BaGeAs2O8 in C2/m, -2% biaxial strain in the (001) plane by DFT (r2SCAN) → lowest zone-centre optic mode frequency (negative when imaginary) 75.09 cm⁻¹, relative permittivity εr (electronic contribution, averaged over directions) 3.132, orientationally averaged refractive index in the long-wavelength limit 1.770
As2Ca3P in P-62m, no. 189, -0.75% uniaxial strain along [0001] by DFT (PBEsol) → lowest zone-centre optic mode frequency (negative when imaginary) 93.61 cm⁻¹